Simulation summary

Compound  Space group  Method  Result
O₄ThV (100) surface  I4₁/amd, no. 141  DFT (r2SCAN)  ionization potential 4.22 eV
CsRbTe  P6̄2m, no. 189  DFT (PBEsol)  net moment 0.00 μB per atom
YCo3Si  I-4m2  DFT (r2SCAN)  energy of formation -0.31 eV per atom
B₂MnOs₂  P3̄m1, no. 164  DFT (r2SCAN)  shear modulus 153 GPa; Young's modulus 379 GPa
S₄TiW  P1, no. 1  r2SCAN+rVV10  energy of formation -1.13 eV per atom
Bi₂Ca₂ClO₁₂P₃  P1, no. 1  r2SCAN+rVV10  density 4.72 g/cm³; energy above competing phases 49 meV/atom; cohesive energy 5.29 eV/atom
Cr₆Ru  Fmmm, no. 69  DFT (r2SCAN)  density 7.41 g/cm³; energy above competing phases 82 meV/atom; cohesive energy 3.81 eV/atom; states at Fermi level 0.40 per eV per atom
AuCrSnTe₅  Pm, no. 6  r2SCAN+rVV10  volume 28.9 Å³ per atom